Computed values

hafnium at the coincidence-lattice interface of copper (111) with the oxygen-terminated (0001) face of α-quartz SiO₂, most stable site, one solute atom per 0.66 nm², matched at 4:1 surface cells, rotated by 0°, SiO2 strained by 2.8% and 2.8% by r2SCAN (remark: an idealized interface, with no sites tried inside the SiO2) -> shortest Hf-O distance from the solute 1.90 Å, shortest Hf-Cu distance from the solute 2.52 Å, Bader charge of the Hf solute 2.40 e, Voronoi volume of the Hf solute 12.4 Å³